Computed values

PbYInBr6 in No. 163
functional: r²SCAN+rVV10
average Bader volume of Pb: 25.4 Å^3
average Bader volume of Y: 14.8 Å^3
average Bader volume of In: 31.7 Å^3
average Bader volume of Br: 41.6 Å^3

Zr8Pd3Ag in P4/mmm
functional: r2SCAN meta-GGA
ΔH_f: -0.39 eV atom⁻¹

Ba3SrF8 in No. 139
functional: r2SCAN meta-GGA
V_zz at the Sr nucleus: 0.019 ×10²¹ V/m²
asymmetry parameter of the electric field gradient at Sr: 0.00
magnitude of C_Q(Sr): 0.143 MHz
highest Sr NQR frequency: 0.024 MHz
V_zz at the F nucleus: 0.64 ×10²¹ V/m²
asymmetry parameter of the electric field gradient at F: 0.29

Mn2CrGa in No. 123
functional: r2SCAN meta-GGA
average Bader volume of Mn: 13.7 Å^3
average Bader volume of Cr: 13.6 Å^3
average Bader volume of Ga: 16.9 Å^3